Calculated properties

| Formula | Space group | Case | Functional | Remark | Result |
|---|---|---|---|---|---|
| Zr₃VC₄ | Pm-3m | tantalum replacing vanadium, 1-in-4 replacement | optB88-vdW | doubtful: it includes the strain energy of another functional's geometry | ΔE_sub -1.6 eV |
| ordered Cs₀.₇₅Rb₀.₂₅Cl | Cmmm | neutral cesium on the rubidium site, 32-atom simulation cell, with respect to the elemental phases | PBE+rVV10L | doubtful: it includes the strain energy of another functional's geometry | formation energy -0.2 eV |
| PdSe2 | Pa-3 | (010) surface, 12.5 Å film | DFT (LDA) | - | surface formation energy 0.5 J m⁻² |
| InGa₅PAs₅ | Cm | neutral phosphorus on the gallium site (site 2 of 5), 36-site supercell | DFT-HSE06 | doubtful: the step to a band edge, which was taken from another method's bands, may not hold here | calculated highest occupied to lowest unoccupied eigenvalue gap 0.186 eV |
| ordered Al₀.₄In₀.₂Ga₀.₄P | Imm2 | - | DFT-PBE | - | average distance between Al and its 4 nearest neighbours 2.391 Å |
| GeC7 | P-43m | Si substituting for Ge, 1 in 8 | MACE-MPA-0 (machine-learned potential) | - | ΔE_sub -2.2 eV |
| PtSeTe | Cm | bromine replacing selenium (site 2 of 3), 1-in-9 replacement | DFT (LDA) | doubtful: it includes the strain energy of another functional's geometry | ΔE_sub 0.2 eV |
| SbSI | Pnma | Te substituting for I, 12.5% Te | PBE+D3(BJ) | - | total magnetization of the cell 0.998 μB; largest atomic spin magnetic moment 0.337 μB |
| ScAlO3 | R-3 | - | DFT (LDA) | - | electron effective mass 2.41 m_e |
| ordered AlP₀.₅Sb₀.₅(11-20) slab | P3m1 | film 14.3 angstroms in thickness | HSE06@PBE | - | calculated bandgap energy 1.3 eV |
| NbWSe₃Te | P3m1 | neutral tungsten-site vacancy, 24-site supercell | PBE+D3(BJ) | doubtful | D(E) averaged from about 0.4 eV below to about 0.4 eV above EF 0.837 states/eV per atom |
| SiSSe | - | atomically thin sheet | DFT-HSE06 | doubtful | CBM depth below vacuum 5.1 eV |
| wurtzite BP(10-10) slab | - | film 13.8 angstroms in thickness | PBE+D3(BJ) | - | ionization potential 4.9 eV |
| SnGe₂SeTe₂ | P3m1 | - | DFT-PBEsol | - | lowest Γ-point phonon frequency excluding acoustic modes (imaginary reported as negative) 44.77 cm^-1 |
| ordered W₀.₅Mo₀.₅N | Imm2 | - | DFT-PBE | - | E_form -0.2 eV/atom |
| Fe₂AsCl | P4mm | - | DFT-PBEsol | - | net spin moment 1.2 μB per atom |
| AlTaO₄(001) slab | C2/m | film 12.3 angstroms in thickness | HSE06@PBE | - | ionization potential 8.1 eV |
| ordered Si₀.₅Ge₂.₅N₄ | I-4 | - | PBE0@PBE | - | calculated bandgap energy 4.5 eV |
| BiSbBr₆ | C2 | - | PBE+D3(BJ) | - | average high-frequency dielectric constant 5.038 |
| rock-salt InN | Fm-3m | neutral C interstitial, 32-atom cell, In-rich | MACE-MPA-0 (machine-learned potential) | - | formation energy 2.9 eV |
| Sn₃Ge₃Se₃TeS₂ | Amm2 | - | DFT-PBEsol | - | density ρ 5.766 g/cc; mean nearest-neighbour (NN) spacing 2.703 Å; a 5.787 Å; b-axis length 5.767 Å; length of lattice vector c 17.30 Å; average distance between Te and its 6 nearest neighbours 2.917 Å |
| Rb₂CdI₃Cl | Immm | - | DFT-PBE | - | volume per atom 44 Å³ per atom |
| TiSi | - | (010)-oriented film, thickness ≈ 9 Å, C substituted for the outermost Si | DFT-PBE | - | mean nearest-neighbour (NN) spacing 2.139 Å; z_max − z_min of the atomic positions 6.778 Å; distance from a substituted site to the nearest host atom in the film 1.947 Å |
| ferroelectric LiNbO3 | R3c | (11-20) surface, 10.3 Å film | DFT-PBEsol | - | mean nearest-neighbour (NN) spacing 1.878 Å; height difference between the highest and lowest nuclei in the film 9.625 Å; min. internuclear distance 1.767 Å |